DFT results

We ran PBE0-D3(BJ)//ωB97X-D3(BJ) on the gas-phase dissociation SeH(iPr) → Se(iPr) + H (remark: not checked against measurements) and found that its dissociation energy at 0 K is 3.14 eV.
When a free-standing 4.99 nm thick (110) film of cubic CoAl (#221) (25 ML thick) is calculated with GGA-PBEsol, the density of states at the Fermi level is 0.354 states/(eV atom).